When Sn_Si (next to 10 Mo) in triclinic WMo₉Ge₄Si₂ in P1 (1 in 4) is calculated with optB88-vdW (remark: doubtful: it includes the strain energy of another functional's geometry), the substitution energy E_sub is 2.1 eV. We ran hybrid DFT (HSE06) on the (001) surface of Sc5Rh6Ga in Immm (13.3 Å film) and found that its workfunction is 4.0 eV. When the (010) facet of orthorhombic Cd₂HgTe₃ in Cmc2₁ (11.9 Å film) is calculated with DFT (r2SCAN), the VBM depth below vacuum is 5.4 eV. We ran hybrid DFT (HSE06) on In3GaAl3N7 in Cm and found that its calculated E_g is 2.1 eV. When the (112̄0) facet of hexagonal MgCuP in P6₃mc (3.9 Å film) is calculated with DFT-LDA, the calculated smallest direct gap is 0.285 eV. When the (010) surface of Ta4W3 in Cm (6.4 Å film) is calculated with DFT (PBEsol), the surface formation energy is 3.7 J m-2. When cubic ScPd₂Pb in Fm3̄m is calculated with DFT (r2SCAN), the D(E) averaged from about 0.4 eV below to about 0.4 eV above E_F is 0.460 states/eV per atom. When Si_Ge× in orthorhombic Ti₅Ge₂Si in Fmmm (32-atom cell) is calculated with HSE03, the D(E) averaged from about 0.4 eV below to about 0.4 eV above E_F is 0.856 states/eV per atom. We ran DFT (r2SCAN) on rhombohedral Co₃Cu₃Te₈ in R3̄m and found that its D(E) averaged from about 0.4 eV below to about 0.4 eV above E_F is 0.447 states/eV per atom. When monoclinic BaN₆ in P2₁/m is calculated with MS1, the calculated E_g is 4.3 eV. We ran hybrid DFT (HSE06) on the (100) facet of orthorhombic KGeNO in Pca2₁ (5.7 Å film) and found that its VBM depth below vacuum is 4.8 eV. When Au5Cu3 in P4/mmm is calculated with EAM (force field), the lowest q = 0 optical phonon frequency ν_opt (minus sign if imaginary) is 39.94 1/cm. When Hf_Co in L12 TaCo₃ (1 in 24) is calculated with hybrid DFT (HSE06), the D(E) averaged from about 0.4 eV below to about 0.4 eV above E_F is 0.338 states/eV per atom. We ran hybrid DFT (HSE06) on the (010) facet of orthorhombic Al₂BAs₃ in Imm2 (17.1 Å film) and found that its surface formation energy is 1.0 J m-2. When the (11-20) surface of VMoMnFeAl in R3m (4.1 Å film) is calculated with HISS, the calculated E_g is 0.0 eV. When tetragonal Fe₈Co₂Pd₄CuNi in I4/mmm is calculated with EAM (force field), the polycrystalline transverse sound velocity is 2.261 km s⁻¹ and the elastic Debye temperature θ_D is 326.0 K. We ran hybrid DFT (HSE06) on Cd_Zn (next to 6 Ag and 4 Zn) in monoclinic SrAg₇Zn₅ in C2 (1 in 10) (remark: doubtful: it includes the strain energy of another functional's geometry) and found that its substitution energy E_sub is 0.0 eV. When cubic MgRuIrGe in F4̄3m is calculated with SevenNet-l3i5 (machine-learned potential), the K_0 is 191 GPa. We ran DFT (r2SCAN) on monoclinic Lu₂AlGaC₂ in Pm and found that its D(E) averaged from about 0.4 eV below to about 0.4 eV above E_F is 0.108 states/eV per atom, its modulus of rigidity (Hill average) is 91.16 GPa, its Young's modulus (Voigt–Reuss–Hill average) is 216.3 GPa, its energy relative to the composition-weighted average of LuAlC and LuGaC in their Cmcm forms is -5.208 meV atom⁻¹, its ν_VRH is 0.186 and its polycrystalline longitudinal elastic wave velocity v_l is 5.239 km s⁻¹. When hexagonal NbVIr₆ in P6̄m2 is calculated with DFT (PBEsol), the D(E) averaged from about 0.4 eV below to about 0.4 eV above E_F is 0.458 states/eV per atom, the modulus of rigidity (Hill average) is 205.7 GPa, the Young's modulus (Voigt–Reuss–Hill average) is 515.7 GPa, the max. Γ phonon freq. (computed cell) is 232.2 1/cm, the energy relative to the composition-weighted average of VIr₃ and NbIr₃ in their P63/mmc forms is 19.69 meV atom⁻¹ and the ν_VRH is 0.253. When V_In× (next to 3 As and 1 Sb) in monoclinic In₂Ga₅As₅Sb₂ in Cm (42-atom cell) is calculated with DFT (r2SCAN), the mean radial displacement of the defect's first coordination shell (positive outward) is -0.351 Å and the maximum atomic displacement in the host lattice is 0.395 Å. We ran hybrid DFT (HSE06) on WC-type ZrSe in P-6m2 and found that its D(E) averaged from about 0.4 eV below to about 0.4 eV above E_F is 0.092 states/eV per atom. We ran DFT (r2SCAN) on the (100) facet of tetragonal BaSr₂CaSb₂O in I4mm (12.3 Å film) and found that its surface formation energy is 0.7 J m-2. When Ti_Zr in 1T-ZrTe₂ in P3̄m1 (1 in 9) is calculated with HSE06+D3(BJ) (remark: doubtful: it includes the strain energy of another functional's geometry), the substitution energy E_sub is 0.8 eV. We ran GAM on the (010) facet of orthorhombic SnGeSi in Imma (6.3 Å film, hydrogen-capped) and found that its electron affinity is 3.4 eV. We ran DFT (r2SCAN) on Beᵢ× in tetragonal BeCdSe₂ in P4̄m2 (32-atom cell) and found that its calculated maximum gap around the Fermi energy is 1.165 eV and its calculated energy separation between the highest filled and lowest empty states is 1.165 eV. We ran hybrid DFT (HSE06) on Br_S in a sheet of Mo₂SSe₂Te (25% Br) and found that its calculated maximum gap around the Fermi energy is 0.809 eV, its calculated energy separation between the highest filled and lowest empty states is 0.594 eV, its total spin moment per cell is 1 μ_B and its highest spin moment of any atom is 0.697 μ_B. We ran PBEsol+D3(BJ) on orthorhombic GaSBr in Pmn2₁ (remark: doubtful) and found that its hole conductivity effective mass (directional harmonic mean) is 1.192 mₑ. We ran GAM on Br_Te (site 2 of 4) in trigonal InGa₇Te₄S₄ in P3m1 (1 in 12) (remark: doubtful: it includes the strain energy of another functional's geometry) and found that its substitution energy E_sub is 0.1 eV. We ran DFT (r2SCAN) on Sb_Se (site 3 of 3) in monoclinic ordered SrS₀.₂₅Se₀.₇₅ in P2/c (1 in 12) and found that its total spin moment per cell is 1 μ_B and its highest spin moment of any atom is 0.529 μ_B. We ran DFT (r2SCAN) on Y_Nb in A15 Nb₃Ge in Pm3̄n (1 in 24) and found that its substitution energy E_sub is 1.2 eV. We ran WC on Bi substituting for Te (next to 2 Cd and 2 Hg) in Cd4HgS3Te2 in Cm (1 in 6) (remark: doubtful: it includes the strain energy of another functional's geometry) and found that its substitution energy E_sub is 1.4 eV.